DFT-r2SCAN predicts that an O atom (bonded to 1 In, 1 Ga and 1 Zn; 3.80 Å from the defect) at interstitial H (charge -1; as H on metal; nearest metals Ga at 1.7 Å, Ga at 1.7 Å, Ga at 2.8 Å, Ga at 3.1 Å and Zn at 3.3 Å) in amorphous In-Ga-Zn oxide (In:Ga:Zn = 2:1:1) (remark: not checked against measurements; a learned potential made the glass; usually not the lowest form at this charge; without the cell's charged background, about 0.2 eV higher per unit of positive charge; with the core hole its sign may differ) has a ΔEB(O 1s, initial state) with respect to the pristine-film O average of -0.04 eV and an O 1s binding energy shift in the initial-state approximation, relative to the same atom without the defect of 0.00 eV.
ωB97X-D3(BJ) predicts that the transition state of the gas-phase oxygen transfer Ru(PhEt) + N2O → RuO(PhEt) + N2 (triplet path, step 1 of 2; PhEt: ethylbenzene) has a distance between the N and O atoms whose bond is broken in the reaction of 1.24 Å, a N-O MBO (bond broken on reaction) of 1.51, a Ru–O distance (bond formed in the reaction) of 3.21 Å and a Mayer bond order of the new Ru–O bond made by the reaction of 0.09.
DFT-r2SCAN predicts that a Si dangling bond (backed by three Si, a centre of the Pb family) near the interface of SiO2 on (001)-oriented Si (structure model 3) (0.9 Å into the Si from interface 1, total charge 0, reaction: Si• + H2 → Si-H + H) (remark: one path at one site in one model; the released atom ends up bonded, not free; the same calculation in HSE06 missed its lab check) has an initial-state energy on the reaction path, measured from the bare neutral dangling bond and isolated H2 of 0.06 eV, an energy at the top of the minimum-energy path relative to the unreacted neutral dangling bond and isolated H2 of 1.20 eV, a relative energy of the final state (zero: separated neutral dangling bond and H2 gas molecule) of 0.54 eV and a ΔE_rxn (separated reactants → separated products) of 1.22 eV.
PBE0-D3(BJ)//ωB97X-D3(BJ) predicts that the dissociative attachment process e + AsOF → F⁻ + AsO in the gas phase (remark: not checked against measurements) has an Eth (thermochemical, 0 K) of 1.51 eV.
LAK on r2SCAN geometries gives an O atom (bonded to 1 Ga and 2 Zn at 1.83 to 1.93 Å) in amorphous oxide with a metal composition of In:Ga:Zn = 2:2:1 (defect-free, quenched sample 7) (remark: such values missed their lab check; a learned potential made the glass) an oxygen-17 quadrupolar coupling C_Q of 4.47 MHz.
DFT-PBEsol gives interstitial H at the 52.2° Σ75 asymmetric GB in bcc Mo with (3 -4 0)/(2 -11 10) planes (site ranked 24 of 210 from the most stable by a learned potential, 0.67 solute atoms per nm²) (remark: not checked against measurements) a segregation energy vs. lowest-energy bulk site in Mo (E_seg < 0: bound) of -0.67 eV.
RPBE//rev-vdW-DF2 gives the reaction Si2Cl6* → 2 SiCl3* on Si-terminated CoSi2(111) (remark: only an estimate, as no saddle converged; the reactant is unbound in this method, so this means little) a transition-state energy relative to the adsorbed reactant of 2.08 eV.
r2SCAN+rVV10 predicts that layered hexagonal Al0.75Sc0.25N alloyed with B (8.33% of the cation sublattice), flat layers imposed (clamped to the wurtzite phase's (0001) plane at +3% biaxial strain, one quasi-random Al32Sc12B4N48 cell) has a mean qB(Al) of 2.51 e, a mean qB(B) of 2.23 e, a mean qB(Sc) of 1.88 e and a mean qB(N) of -2.33 e.